Simulation summary

crystal  symmetry  case  functional  remark  result
trigonal Co2Ag3Cu(11-20)  P3m1, trigonal  4.0 Å thick  r2SCAN  -  N(E) within ~0.2 eV of E_F 0.404 states/eV per atom; spin polarization P close to the Fermi level -43.18 %; largest atomic spin magnetic moment 2.087 μB
orthorhombic ZrPt4Pd(010)  Cmcm, orthorhombic  5.9 Å thick  r2SCAN+SOC  -  N(E) within ~0.2 eV of E_F 0.802 states/eV per atom
tetragonal WPt3Cu2  P4/mmm, tetragonal  -  LDA  -  N(E) within ~0.2 eV of E_F 0.583 states/eV per atom
tetragonal MgGa2Al2(100)  I4/mmm, tetragonal  10.3 Å thick  PBEsol+D3(BJ)  doubtful  N(E) within ~0.2 eV of E_F 0.383 states/eV per atom
BaAg2Al2  P4/nmm  (100) surface, 6.9 Å film  WC  -  N(E) within ~0.2 eV of E_F 0.644 states/eV per atom
Hf3Zr2Mn  Cmmm  (100) surface, 9.7 Å film  LDA  -  N(E) within ~0.2 eV of E_F 1.370 states/eV per atom
trigonal Sc3RuPt2(10-10)  P-3m1, trigonal  15.8 Å thick  r2SCAN  -  N(E) within ~0.2 eV of E_F 0.501 states/eV per atom
rhombohedral Y4PdAg2Ga(10-10)  R-3m, rhombohedral  5.8 Å thick  PBEsol  -  N(E) within ~0.2 eV of E_F 0.872 states/eV per atom
tetragonal IrPt(001)  I41/amd, tetragonal  3.9 Å thick  r2SCAN  doubtful  N(E) within ~0.2 eV of E_F 1.409 states/eV per atom
TiSe  P-6m2  (11-20) surface, 11.8 Å film  r2SCAN  -  N(E) within ~0.2 eV of E_F 0.484 states/eV per atom
tetragonal Ta3Pt4  I4/mmm, tetragonal  -  r2SCAN  -  N(E) within ~0.2 eV of E_F 0.433 states/eV per atom
hexagonal La3Rh2PtSn3  P-62m, hexagonal  -  r2SCAN+SOC  -  N(E) within ~0.2 eV of E_F 0.554 states/eV per atom
RuCo2Ni  R3m  (11-20) surface, 3.8 Å film  r2SCAN  -  N(E) within ~0.2 eV of E_F 1.010 states/eV per atom; spin polarization P close to the Fermi level -41.92 %; largest atomic spin magnetic moment 2.156 μB
tetragonal TiV3(100)  P4/nmm, tetragonal  6.0 Å thick  r2SCAN+rVV10  -  N(E) within ~0.2 eV of E_F 1.422 states/eV per atom
tetragonal FeCu2Al4(101)  I4/mmm, tetragonal  7.6 Å thick  WC  -  N(E) within ~0.2 eV of E_F 0.595 states/eV per atom
orthorhombic Hf2N(001)  Pnnm, orthorhombic  9.6 Å thick  LDA+SOC  -  N(E) within ~0.2 eV of E_F 0.657 states/eV per atom
orthorhombic HfTi2Sb(110)  Cmcm, orthorhombic  7.6 Å thick  LDA  -  N(E) within ~0.2 eV of E_F 1.405 states/eV per atom
tetragonal MgLaZnIn2(100)  I-4m2, tetragonal  9.0 Å thick  BLYP  -  N(E) within ~0.2 eV of E_F 0.668 states/eV per atom
MgSc3In2  -  film with its surfaces parallel to the (110) planes, roughly 8 Å in thickness, outermost In sites occupied by Ga  r2SCAN  -  N(E) within ~0.2 eV of E_F 1.128 states/eV per atom
TiMo2Al  F-43m  (110) surface, 8.8 Å film  vdW-DF-cx  -  N(E) within ~0.2 eV of E_F 0.747 states/eV per atom
V11Cr  Cmmm  (010) surface, 6.3 Å film  PBEsol  -  N(E) within ~0.2 eV of E_F 1.534 states/eV per atom
HfCu2In  -  film with its surfaces parallel to the (110) planes, roughly 9 Å in thickness, outermost Cu sites occupied by Co  PBEsol  -  N(E) within ~0.2 eV of E_F 0.729 states/eV per atom; spin polarization P close to the Fermi level -5.81 %
tetragonal IrNi2(001)  I4/mmm, tetragonal  5.1 Å thick  OFR2  doubtful  N(E) within ~0.2 eV of E_F 1.942 states/eV per atom
tetragonal LaRu2GeP  I4mm, tetragonal  -  r2SCAN  -  N(E) within ~0.2 eV of E_F 0.422 states/eV per atom
Zr3PtPd2Al3  P-62m  (10-10) surface, 6.0 Å film  PBEsol  -  N(E) within ~0.2 eV of E_F 0.800 states/eV per atom
rhombohedral Ti2RhC  R-3m, rhombohedral  -  r2SCAN  -  N(E) within ~0.2 eV of E_F 0.606 states/eV per atom; average v_F 3.416 10⁵ m/s
tetragonal Y3Ge2(100)  P4/mbm, tetragonal  7.5 Å thick  GAM  -  N(E) within ~0.2 eV of E_F 1.343 states/eV per atom
Pd3S2  R32  -  HSE06  -  N(E) within ~0.2 eV of E_F 0.311 states/eV per atom
tetragonal ZrTi2V2N5(110)  I4/mmm, tetragonal  4.2 Å thick  vdW-DF-cx  -  N(E) within ~0.2 eV of E_F 0.692 states/eV per atom
monoclinic WSnS2Se2  Cm, monoclinic  two-dimensional structure, 1L nanosheet  HISS  -  N(E) within ~0.2 eV of E_F 0.232 states/eV per atom
SrCu2Sn  P63/mmc  (11-20) surface, 8.8 Å film  EV93  -  N(E) within ~0.2 eV of E_F 0.439 states/eV per atom
hexagonal RuCoNi2(11-20)  P-6m2, hexagonal  6.4 Å thick  r2SCAN  -  N(E) within ~0.2 eV of E_F 1.118 states/eV per atom; spin polarization P close to the Fermi level -39.41 %; largest atomic spin magnetic moment 2.177 μB